DFT results

## NiMg<sub>3</sub>O<sub>4</sub> in Pm-3m
SCAN+rVV10 results
computed band gap: 3.01 eV

## Sn<sub>2</sub>Cd<sub>3</sub>Te<sub>5</sub> in C2/m
PET-OMAD-S (machine-learned potential) results
enthalpy of formation: -0.29 eV atom⁻¹

## SnMgSSe in C2/m
DFT-PBEsol results
average volume per atom: 22.1 Å³ per atom

## strontium hexafluorotitanate in R-3m
DFT (LDA) results
computed smallest direct gap: 4.527 eV

## AuY<sub>2</sub>LiO<sub>2</sub>Te<sub>2</sub> in P-4m2
HISS results
average volume per atom: 19.7 Å³ per atom

## ilmenite-type zinc metastannate, +3.6% axial strain in the [0001] direction
rigid-ion Morse (force field) results
average volume per atom: 11.5 Å³ per atom

## Ir<sub>2</sub>Ti in Cmmm
OFR2 results
computed band gap: 0.00 eV

## PtSnTiS<sub>6</sub> in R3, 8 GPa
SCAN+rVV10 results
remark: doubtful: the gap is so narrow that the bands may be crossed or inverted
computed smallest direct gap: 0.481 eV

## InKSi in P-6m2
GAM results
computed band gap: 0.30 eV

## SnAgBr<sub>3</sub> in P1
DFT-PBEsol results
remark: without LO-TO splitting
maximum zone-center phonon frequency (no LO-TO splitting): 159 cm^-1

## NbTaHfC<sub>3</sub> in Imm2
DFT-PBEsol results
mean density of states in a window of roughly ±0.2 eV centred on E<sub>F</sub>: 0.294 states/eV per atom
Voigt–Reuss–Hill shear modulus: 219.4 GPa
E<sub>Hill</sub>: 530.8 GPa
polycrystalline Poisson's ratio ν (Hill average): 0.210
polycrystalline longitudinal sound velocity: 7.080 km/s
speed of sound (shear waves, polycrystal): 4.290 km/s

## Cu<sub>5</sub>Ta in P-62m
DFT-PBEsol results
bulk modulus B<sub>0</sub>: 181 GPa

## Ru<sub>2</sub>La<sub>2</sub>SiGe in Imma
DFT-PBEsol results
average volume per atom: 21.1 Å³ per atom

## B7N5P2 in I-4m2, at 20 GPa
DFT-r2SCAN results
unit-cell edge length a: 2.692 Å
c-axis length: 26.86 Å
calculated density: 3.545 g/cm3
mean nearest-neighbor separation: 1.624 Å
shortest N–neighbor distance in the first coordination shell: 1.588 Å
maximum distance from N to its first-shell neighbors: 1.594 Å

## β-Co2As2O7 in C2/m, at 10 GPa
optB88-vdW+U results
net spin moment: 0.55 μ_B/atom

## Ga<sub>7</sub>MgSr<sub>2</sub> in C222
DFT-PBEsol results
remark: doubtful: the cell and its end members may not have kept one structure
enthalpy of mixing ΔH<sub>mix</sub> from the I4/mmm end members SrGa<sub>4</sub> and SrMg<sub>4</sub>: -39.26 meV per atom

## Ni<sub>4</sub>Sc<sub>2</sub>BCSi<sub>2</sub> in Amm2
DFT-PBEsol results
enthalpy of formation: -0.60 eV atom⁻¹

## AgScZr2 in Pmm2
SevenNet-l3i5 (machine-learned potential) results
bulk modulus B<sub>0</sub>: 73 GPa

## potassium aurate in Cmcm, biaxial ε<sub>∥</sub> = +1.5%, (001) plane
DFT-PBEsol results
lowest Γ-point phonon frequency excluding acoustic modes (imaginary reported as negative): 79.93 cm^-1
orientationally averaged electronic relative permittivity ε<sub>r</sub>,∞: 3.497
n<sub>avg</sub> (long-wavelength limit, mean over directions): 1.870

## AgPt<sub>4</sub> in R-3m
PBEsol+SOC results
mean density of states in a window of roughly ±0.2 eV centred on E<sub>F</sub>: 1.179 states/eV per atom

## LiCuZn2 in P63/mmc
DFT-PBEsol results
lowest Γ-point phonon frequency excluding acoustic modes (imaginary reported as negative): 27.75 cm^-1

## Cr<sub>4</sub>MnCdSe<sub>8</sub> in F-43m
DFT-r2SCAN results
lowest Γ-point phonon frequency excluding acoustic modes (imaginary reported as negative): 82.09 cm^-1

## Sn<sub>2</sub>AlGeC<sub>3</sub>N in Pm
DFT-HSE06 results
Sn–neighbour distance averaged over the 4 closest atoms: 2.136 Å
Ge–neighbour distance averaged over the 4 closest atoms: 1.988 Å

## HfMo2SiC4 in P3m1
DFT-PBEsol results
second-order elastic constant C<sub>33</sub>: 260.8 GPa
second-order elastic constant C<sub>44</sub>: 46.39 GPa
polycrystalline Poisson's ratio ν (Hill average): 0.384
polycrystalline longitudinal sound velocity: 6.113 km/s
speed of sound (shear waves, polycrystal): 2.655 km/s
elastic Debye temperature θ<sub>D</sub>: 382.5 K

## HgMgBe<sub>2</sub>Se<sub>4</sub> in I-4
WC results
enthalpy of formation: -0.75 eV atom⁻¹

## BeLi2Br4 in I-42m
DFT-PBEsol results
average volume per atom: 25.8 Å³ per atom

## TiZr<sub>2</sub>SSe<sub>5</sub> in Cm, 0.5 GPa
DFT (LDA) results
mean density of states in a window of roughly ±0.2 eV centred on E<sub>F</sub>: 0.188 states/eV per atom

## Hf<sub>2</sub>SSe<sub>2</sub>Te in P3m1
r2SCAN+D3(BJ) results
remark: without LO-TO splitting
maximum zone-center phonon frequency (no LO-TO splitting): 292 cm^-1

## Zn<sub>3</sub>CdS<sub>4</sub> in Amm2, biaxial ε<sub>∥</sub> = -0.8%, (001) plane
DFT-r2SCAN results
E(ε) − E(0): 0.667 meV per atom
average in-plane normal stress (+ tensile, − compressive): -0.644 GPa

## AuMoTa<sub>2</sub> in Fm-3m
DFT-HSE06 results
average volume per atom: 17.1 Å³ per atom

## TiRuFeGe in F-43m
PET-OMat-S (machine-learned potential) results
bulk modulus B<sub>0</sub>: 216 GPa

## NiRh<sub>2</sub>ScB in P4/mmm, +3% biaxial strain in (110), no Poisson relaxation
DFT-PBEsol results
remark: without LO-TO splitting
maximum zone-center phonon frequency (no LO-TO splitting): 547 cm^-1